Simulation summary

Formula  System  Functional  Remark  Total magnetic moment per cell [μB]
A-site-ordered perovskite Al4Mn3O12Y  Pb-on-Mn substitution, 1 in 6  mTASK  not the ground state; doubtful: the cells may be in different spin or electronic states, so their differences needn't come from the stated change  21